DFT results

According to DFT (PBE), SmB₅P (P4mm, tetragonal) (uniaxially strained by +3.6% along [001]) has an a-axis length of 4.215 Å, a lattice parameter c of 4.699 Å, a D_calc of 4.682 g cm⁻³, a mean distance to the closest neighbouring atom of 1.871 Å, a minimum distance from P to its nearest neighbors of 1.908 Å and a d_max from P to its first coordination shell of 2.062 Å.
According to DFT (PBE), Ag₃PO₄ (silver(I) phosphate) (C2/c, monoclinic) (+1% (010) biaxial strain) has an a-axis length of 10.37 Å, a b lattice parameter of 4.933 Å, a lattice parameter c of 10.18 Å, a D_calc of 5.969 g cm⁻³, a mean distance to the closest neighbouring atom of 1.830 Å and a minimum distance from P to its nearest neighbors of 1.565 Å. In experiments on unstrained Ag3PO4 (P-43n), the density is 6.37 g/cm³.
According to PBE+D3(BJ), Sn₃S₅Se (P3m1, trigonal) (uniaxially strained by +1% along [112̄0]) has an a-axis length of 3.699 Å, a lattice parameter c of 17.45 Å, a D_calc of 4.754 g cm⁻³, a mean distance to the closest neighbouring atom of 2.596 Å, a minimum distance from Se to its nearest neighbors of 2.684 Å and a d_max from Se to its first coordination shell of 2.694 Å.
At the DFT (PBE) level, TiWO4 (Cmmm) (+2.4% biaxial strain in the (001) plane) shows an a-axis length of 6.836 Å, a b lattice parameter of 7.083 Å, a lattice parameter c of 2.818 Å, a D_calc of 7.198 g cm⁻³, a mean distance to the closest neighbouring atom of 2.010 Å and a minimum distance from W to its nearest neighbors of 1.996 Å.